Formula, Space group, System, Method, Remark, Formation energy [eV]
WMo3Se6Te2, Imm2, "neutral W_Te center, vs. pure elements, 24 atoms/cell", r2SCAN meta-GGA, doubtful: it includes the strain energy of another functional's geometry, 4.87
SrLaGa2, P-1, "neutral Ga_La center, vs. pure elements, 32 atoms/cell", DFT (PBEsol), -, 1.35
Pb7S4Se3, C2/m, "neutral S_Se center (site 1 of 2), vs. pure elements, 42 atoms/cell", PET-OMAD-S (machine-learned potential), -, -0.03
Ta2VW3, P4/mmm, "neutral V-on-Ta antisite, 24-atom cell, from the pure elements", r2SCAN meta-GGA, -, 0.23
CdMg4ZnO6, Cm, "neutral O vacancy (next to 1 Cd and 3 Mg), 36-atom cell, from the pure elements", MACE-MPA-0+D3(BJ) (machine-learned potential), -, 5.17
YAgW2O8, C2/m, "neutral V_W center (6-fold site), vs. pure elements, 24 atoms/cell", HSE06 hybrid DFT, -, 12.46
Ga4PAs2Sb, P-42m, "neutral P_As center, vs. pure elements, 32 atoms/cell", r2SCAN meta-GGA, -, -0.03
Ni2AuSn4, R-3m, "neutral Ni_i center, vs. pure elements, 28 atoms/cell", SevenNet-0 (machine-learned potential), -, 0.01